With r²SCAN+rVV10, we obtain for the reaction Mo(PhEt)2 → C16H19Mo* + H* (by C-H scission; Mo(PhEt)2 = bis(ethylbenzene)molybdenum) at a full inhibitor layer of pyridine (bound by pyridine → C5H4N* + ½ H2; 4.7 per nm²) on pristine W(110) (cell footprint 1.48 nm²) (remark: the inhibitors move aside, over an unknown barrier) a q_Bader of the reacting W atom at the transition state of 0.28 e, a q_Bader of the reacting C atom at the transition state of -0.25 e and a q_Bader of the reacting H atom at the transition state of -0.16 e.